According to SOGGA, a substitutional niobium impurity at the zirconium site (Nb_Zr) in ZrPdNiSn (space group #216) (1 in 8) has a DOS within ~0.4 eV of EF of 0.509 states/eV per atom.
At the DFT-PBEsol level, ScAu2Zn (space group #225) shows a DOS within ~0.4 eV of EF of 0.466 states/eV per atom.
At the r2SCAN+rVV10+SOC level, Hf2Nb16C15 (space group P1) (close pair) shows a DOS within ~0.4 eV of EF of 0.302 states/eV per atom.
According to SOGGA11, La2CoCuC (space group P4/mmm) has a DOS within ~0.4 eV of EF of 0.609 states/eV per atom.
According to r2SCAN+SOC, Ti substituting for Hf in HfNi2B2 (space group I4/mmm) (1 in 5) has a DOS within ~0.4 eV of EF of 0.518 states/eV per atom.
At the v2-sregTM level, ScAu8Ga2 (space group #2) shows a DOS within ~0.4 eV of EF of 0.289 states/eV per atom.
At the DFT-PBEsol level, a substitutional silver impurity at the palladium site (Ag_Pd) in B20 PdAl (1 in 16) shows a DOS within ~0.4 eV of EF of 0.218 states/eV per atom.
At the DFT-HSE06 level, a neutral tungsten vacancy (V_W) (8-fold site) in Ta2W3Mo2 (space group #12) (28-atom cell) shows a DOS within ~0.4 eV of EF of 0.476 states/eV per atom.
According to DFT-HSE06, Y2IrNi (space group Fm-3m) has a DOS within ~0.4 eV of EF of 0.423 states/eV per atom.
At the DFT (LDA) level, Pd substituting for Mn in Heusler Co2MnGa (space group Fm-3m) (1 in 8) shows a DOS within ~0.4 eV of EF of 0.804 states/eV per atom, a spin polarization near the Fermi level of 40.97 % and a largest atomic spin magnetic moment of 2.640 μ_B.
According to DFT-HSE06, YSc2Zn (space group P4/mmm) has a DOS within ~0.4 eV of EF of 0.865 states/eV per atom.
According to r2SCAN+rVV10, a substitutional vanadium impurity at the zirconium site (4-fold site) in Zr5Ni4Al (space group #83) (1 in 15) has a DOS within ~0.4 eV of EF of 0.722 states/eV per atom, a spin polarization near the Fermi level of 2.20 %, a total spin moment per cell of 2.982 μ_B and a largest atomic spin magnetic moment of 2.647 μ_B.
According to DFT-PBEsol, a neutral selenium vacancy (V_Se) in Sn3As2Se6 (space group #147) (33-atom cell) has a DOS within ~0.4 eV of EF of 0.083 states/eV per atom.
According to DFT-HSE06, a neutral Mo vacancy (14-fold site) in Nb3WMo4 (space group P4/mmm) (32-atom cell) has a DOS within ~0.4 eV of EF of 0.582 states/eV per atom.
According to DFT-PBEsol, Sc2Pb3Ge (space group #6) has a DOS within ~0.4 eV of EF of 0.593 states/eV per atom, a VRH shear modulus G of 32.14 GPa, a polycrystalline Young's modulus (Hill) of 83.09 GPa, an energy of mixing ΔE_mix (reference states: ScGe2 and ScPb2, both in space group Cmcm) of 63.83 meV/atom, a polycrystalline Poisson's ratio ν (Hill average) of 0.293 and a longitudinal sound velocity vl (polycrystalline) of 3.434 km s⁻¹.
At the DFT (LDA) level, a neutral W interstitial in TaWMoP3 (space group R3) (24-atom cell) shows a DOS within ~0.4 eV of EF of 0.436 states/eV per atom.